1. monoclinic P3 S2 Sb1 Sc6 (space group C2/m): DFT-r2SCAN electric field gradient (EFG) V_zz at antimony nuclei -2.16 ×10²¹ V/m², EFG asymmetry (Sb) 0.60, modulus of the antimony nuclear quadrupole coupling e²Qq/h 28.3 MHz, frequency of the uppermost Sb NQR line 8.02 MHz, electric field gradient (EFG) V_zz at sulfur nuclei -0.73 ×10²¹ V/m², EFG asymmetry (S) 0.24